DFT-r2SCAN gives CuPtNi (Imm2) an interband contribution to ε2 at 3 eV of 12 and an interband contribution to ε2 at 5 eV of 5.1. DFT-r2SCAN gives CrPd12Te3 (P4/mmm) a V/N of 16.3 Å3/atom.